Formula	Symmetry	Case	Theory	Remark	Result
PdSi(011) on a NaBr(100) substrate	-	-	r2SCAN+rVV10	-	shortest distance across 2.57 Å; interface dipole 1.07 eV
junction between In0.9375Ga0.0625As and In0.875Al0.125P on a (001) AlAs0.25Sb0.75 substrate	-	-	HSE06 with spin–orbit coupling	-	electron barrier from the first layer into the second 0.627 eV; hole barrier from the first layer into the second 0.305 eV; computed first layer's gap 0.321 eV; computed second layer's gap 1.25 eV
Ti3Si2	P4/mbm	-	r2SCAN	-	shear modulus 113 GPa; Young's modulus 271 GPa
P42/mnm MgF2(110) on P213 FeSi(100)	-	-	r2SCAN+rVV10 with HSE06 band edges	-	valence offset (film less substrate) -6.43 eV; conduction offset (film less substrate) 1.75 eV
Dy(10-11) on a CaO(100) substrate	-	-	r2SCAN+rVV10	this method failed a lab check: work of separation	work of separation 1.16 J/m²
junction between In0.25Al0.75As0.375P0.625 and ZnSe0.75Te0.25 on a (110) GaAs substrate	-	-	HSE06 with spin–orbit coupling	this method failed a lab check: barrier for electrons	electron barrier from the first layer into the second 0.0168 eV
Ca8TeS7	Fm-3m	-	r2SCAN	-	density 2.88 g/cm³; energy above competing phases 41 meV/atom; cohesive energy 4.83 eV/atom
Ar(111) on top of GeSb2Te4(0001)	-	-	r2SCAN+rVV10 with HSE06 band edges	-	valence offset (film less substrate) -6.37 eV; conduction offset (film less substrate) 3.81 eV
Ti2MoB2	P4/mbm	partner: Cu(111)	r2SCAN	-	work of adhesion to Cu(111) by r2SCAN 3.23 J/m²; wetting ratio with Cu(111) by r2SCAN 1.03
diamond-cubic germanium	Fd-3m	-	HSE06	-	computed least direct gap 0.77 eV; computed band gap with spin-orbit coupling 0.66 eV
Fe6Be2H	Fm-3m	-	r2SCAN	-	magnetic moment 1.63 μB per atom
V3Sn(111) on a BeO(10-10) substrate	-	-	r2SCAN+rVV10	this method failed a lab check: work of separation	work of separation 1.32 J/m²
NaBr(100) on an InGaSb2(001) [zincblende (100)] substrate	-	-	r2SCAN+rVV10	-	work of separation 0.243 J/m²; shortest distance across 3.13 Å; interface dipole -0.574 eV
P6/mmm NdGa2(10-11) on F-43m NbFeSb(110)	-	-	r2SCAN+rVV10	-	shortest distance across 2.50 Å; interface dipole -0.234 eV
Pt(111) on a NbSb2(001) substrate, lattice match 4	-	-	r2SCAN+rVV10	-	work of separation 4.12 J/m²; shortest distance across 2.51 Å; contact potential 2.07 eV
La2Zr2O7(110) on a Ba2TiO4(10-1) substrate	-	-	r2SCAN+rVV10	-	work of separation 0.989 J/m²; shortest distance across 2.05 Å; interface dipole 0.761 eV